Task: estimate the r2SCAN+rVV10 result for a surface Mo atom (bonded to 10 Mo, and to 2 C and W of the adsorbate; level with the adsorbate-free surface's top heavy atom) beside the adsorbed product of the step W(CO)5* → W(CO)4* + CO* (earlier: W(CO)6 dissociates at its bond to CO) on uncovered (110) face of molybdenum (adsorbed at an areal density of 0.89/nm²) (remark: the product may have lower forms).
Answer: smallest bonded Mo–Mo distance 2.57 Å, max. Mo-Mo bond distance 3.27 Å, shortest Mo(surface)–C(adsorbate) bond length 2.14 Å, longest surface–adsorbate Mo–C bond 2.31 Å and Mo(surface)-W(adsorbate) bond distance 2.63 Å